We ran DFT (LDA) on the (11-20) face of alpha-germanium telluride (R3m, #160) (10.4 Å thick) (remark: doubtful: it includes the strain energy of another functional's geometry) and found that its surface energy γ is 0.52 J/m^2.
When the (11-20) face of FeZnTe2 (P-3m1, #164) (8.3 Å thick) is calculated with DFT-PBEsol (remark: doubtful), the surface energy γ is 0.63 J/m^2.
When the (110) face of orthorhombic tridymite (silica) (C2221, #20) (13.1 Å thick) is calculated with PBE+D3 (remark: doubtful: it includes the strain energy of another functional's geometry), the surface energy γ is 1.84 J/m^2. Measurements on SiO2 (amorphous) find a mean surface energy of 0.26 J/m² (296 K, total surface energy (enthalpy), heat of solution).
We ran PET-OMat-S (machine-learned potential) on the (110) face of Ag2Sr (Imma, #74) (8.2 Å thick) and found that its surface energy γ is 0.62 J/m^2.
We ran Tersoff (force field) on the (10-10) face of wurtzite gallium nitride (8.4 Å thick) and found that its surface energy γ is 1.83 J/m^2.
We ran DFT-PBE on the (001) face of lautite (CuAsS) (Pnma, #62) (10.9 Å thick) and found that its surface energy γ is 0.89 J/m^2.
When the (0001) face of dhcp cobalt (4.0 Å thick) is calculated with WC (remark: doubtful: it includes the strain energy of another functional's geometry), the surface energy γ is 2.41 J/m^2. When Co (phase not stated) is measured, the mean surface energy is 2.282 J/m² (high temperature, printed temperature unit doubtful).
We ran RPBE on the (110) face of B2 RuAl (10.6 Å thick) (remark: doubtful: it includes the strain energy of another functional's geometry) and found that its surface energy γ is 2.11 J/m^2.
When the (11-20) surface of Cs2O (R-3m) (8.5 Å film) is calculated with DFT (LDA) (remark: doubtful: it includes the strain energy of another functional's geometry), the surface energy γ is 0.20 J/m^2.
When the (10-10) face of 2H-gallium arsenide (13.8 Å thick) is calculated with DFT-PBE (remark: doubtful: it includes the strain energy of another functional's geometry), the surface energy γ is 0.48 J/m^2. In experiments on GaAs (zinc-blende, F-43m), the surface energy is 0.86 J/m² ((110) face).
When the (0001) face of alpha-alumina (R-3c, #167) (6.6 Å thick) is calculated with MACE-MPA-0+D3(BJ) (machine-learned potential), the surface energy γ is 1.93 J/m^2. When Al2O3 (R-3c) is measured, the mean surface energy is 1 J/m² (from equilibrium with liquid nickel, sessile drop).
When the (111) face of L12 Pd3La (Pm-3m, #221) (4.9 Å thick) is calculated with DFT-r2SCAN, the surface energy γ is 1.12 J/m^2.
When the (10-10) face of chromium gallium carbide MAX phase (P63/mmc, #194) (4.9 Å thick) is calculated with DFT-r2SCAN (remark: doubtful: it includes the strain energy of another functional's geometry), the surface energy γ is 2.27 J/m^2.
We ran SevenNet-l3i5 (machine-learned potential) on the (001) face of fcc platinum (9.9 Å thick) and found that its surface energy γ is 1.56 J/m^2. In experiments on Pt (Fm-3m), the mean surface energy is 2.28 J/m² (at the melting point).
We ran DFT-PBEsol on the (110) face of CuPt2Co (Pmmm, #47) (8.6 Å thick) and found that its surface energy γ is 1.94 J/m^2.
When the (110) face of zinc-blende aluminum arsenide (4.1 Å thick) is calculated with PET-MAD-S 1.6 (machine-learned potential), the surface energy γ is 0.68 J/m^2.
When the (100) face of TiAl3-type Pt3V (3.8 Å thick) is calculated with MEAM (force field), the surface energy γ is 2.53 J/m^2.
We ran DFT-PBE on the (001) face of gamma-tellurium dioxide (P212121, #19) (8.8 Å thick) and found that its surface energy γ is 0.43 J/m^2.
We ran DFT-r2SCAN on the (001) face of CoAl (cobalt aluminide) (C2/m, #12) (7.8 Å thick) (remark: doubtful: it includes the strain energy of another functional's geometry) and found that its surface energy γ is 2.00 J/m^2.
We ran vdW-DF-cx on the (110) face of MoTiSi2 (P21/m, #11) (9.2 Å thick) (remark: doubtful: it includes the strain energy of another functional's geometry) and found that its surface energy γ is 2.37 J/m^2.
When the (100) face of Cu4Co (C2/m, #12) (7.3 Å thick) is calculated with EAM (force field), the surface energy γ is 1.80 J/m^2.
When the (100) face of CuSeS (Pca21, #29) (12.0 Å thick) is calculated with WC (remark: doubtful: it includes the strain energy of another functional's geometry), the surface energy γ is 0.38 J/m^2.
We ran MACE-MPA-0 (machine-learned potential) on the (100) face of NiPtGe2 (Pmn21, #31) (5.3 Å thick) and found that its surface energy γ is 1.17 J/m^2.
When the (010) surface of WMo (Cmmm) (8.9 Å film) is calculated with optB86b-vdW (remark: doubtful: it includes the strain energy of another functional's geometry), the surface energy γ is 3.41 J/m^2.